Computed values

## Rb2BiWO8P (Ibca)
HSE06 results
calculated smallest direct gap: 5.47 eV
bandgap calculated with spin–orbit coupling (SOC): 4.69 eV
calculated minimum direct band gap with spin-orbit coupling: 4.79 eV

## Ir4MgY (F-43m)
r2SCAN results
elastic constant C11: 248 GPa
elastic constant C12: 193 GPa
elastic constant C44: 92.1 GPa

## Pt3Ni13 (Amm2)
r2SCAN results
N(E_F): 1.24 per eV per atom

## La6Sb5P (C2/m)
r2SCAN+rVV10 results
elastic constant C44: 49.5 GPa
elastic constant C55: 49.8 GPa
elastic constant C66: 36.3 GPa
elastic constant C15: -18.7 GPa
elastic constant C25: 18.8 GPa
elastic constant C35: 0.1 GPa

## MnB2O4 (C2/c)
r2SCAN+U results
electron effective mass along an axis tilted 16 degrees from [10−1]: 6.7 m_e
electron effective mass along an axis tilted 25 degrees from [101]: 9.5 m_e

## PuNp2Rb3Se6 (C2/m)
r2SCAN+rVV10 results
5f-projected electron count per Pu site in the occupied bands: 5.3
centroid of the occupied Pu 5f PDOS (E_VBM = 0): -0.85 eV
4p-projected electron count per Se site in the occupied bands: 4.7
centroid of the occupied Se 4p PDOS (E_VBM = 0): -2.67 eV

## Zn14AgSc (Amm2)
r2SCAN results
average volume per atom: 15.2 Å³ per atom

## Pt5Pd5Sr2 (Pmmm)
r2SCAN results
average partial charge on strontium by Bader partitioning: 1.46 e
average partial charge on palladium by Bader partitioning: -0.16 e
average partial charge on platinum by Bader partitioning: -0.42 e

## BaSbO2Cl (Cmcm)
r2SCAN shifted to the HSE06 gap results
refractive index n along [100] at λ = 589 nm: 2.00
refractive index for 589 nm light polarised parallel to the b-axis: 1.93
real part of the refractive index for E ∥ c at 589 nm: 2.05

## Rb2Cs2TeSe (P4mm)
r2SCAN+rVV10 results
density-of-states mass of conduction electrons: 0.34 m_e
effective DOS N_c (T = 300 K): 4.9e+18 per cm³
splitting between the lowest and second-lowest conduction bands: 0.63 eV
hole eff. mass: 4.3 m_e
m*_DOS,h: 9.3 m_e
hole effective density of states (Nv) at 300 K: 7.1e+20 per cm³

## Pt5Pd2Rh5 (C2/m)
r2SCAN results
Pd magnetic moment: 0.43 μB

## Ni3Hf2Si4 (Cmce)
r2SCAN results
5d-projected electron count per Hf site in the occupied bands: 3.4
mean energy of the filled hafnium 5d states measured from the Fermi level: -3.20 eV
3d-projected electron count per Ni site in the occupied bands: 8.9
mean energy of the filled nickel 3d states measured from the Fermi level: -2.89 eV
3p-projected electron count per Si site in the occupied bands: 2.9
mean energy of the filled silicon 3p states measured from the Fermi level: -4.61 eV

## TaPd5Cu2 (I4/mmm)
r2SCAN results
average partial charge on tantalum by Bader partitioning: 1.63 e
average partial charge on palladium by Bader partitioning: -0.40 e
average partial charge on copper by Bader partitioning: 0.19 e

## (VO)3(AsO4)2·2H2O (P-1)
r2SCAN+U results
formation energy per atom: -1.77 eV atom⁻¹

## SnCoCdO4 (Imma)
r2SCAN+U results
⟨μ_spin(Co)⟩ including induced moments: 3 μB

## ScCo2As2 (P4/nmm)
r2SCAN results
shortest Co–As distance: 2.25 angstrom
shortest Sc–As distance: 3.02 angstrom

## NbV2Co9 (P4/mmm)
r2SCAN + SOC results
orbital contribution to the Nb magnetic moment with spins oriented along the c axis: -0.005 μB
orbital contribution to the V magnetic moment with spins oriented along the c axis: -0.015 μB
orbital moment per Nb atom (M ∥ a): -0.007 μB
orbital moment per V atom (M ∥ a): -0.014 μB

## AgBi2TaO6 (P21/c)
r2SCAN results
r2SCAN band gap without spin-orbit coupling: 2.34 eV

## Mo2OCl8 (C2/m)
r2SCAN+U+rVV10 results
hole mass 4° off the ab-plane normal: 2.1 m_e
hole effective mass along the b axis: 2.7 m_e
hole effective mass at 4° from the a axis: 5.5 m_e

## SnZnAg3 (P2_1/m)
r2SCAN results
real permittivity ε′ at 633 nm: -16
ε_2 at 633 nm: 14

## TlMnNpCl6 (P-31c)
r2SCAN+U results
formation energy per atom: -1.86 eV atom⁻¹

## Tl2CeYS4 (P2/m)
r2SCAN+rVV10 results
average volume per atom: 26.9 Å³ per atom

## CdCaPH (P6_3mc)
r2SCAN + SOC results
energy separation of the spin-split valence bands: 24 meV
conduction band spin-splitting energy: 0.00 meV
conduction-band spin-splitting constant α: 0.09 eV Å

## Sr2AsI (R-3m)
r2SCAN+rVV10 results
ΔE_hull: 0.0 meV per atom
E_coh per atom: 3.81 eV atom⁻¹
mass per unit volume: 4.42 g/cm³
energy of formation including the spin-orbit interaction: -1.700 eV atom⁻¹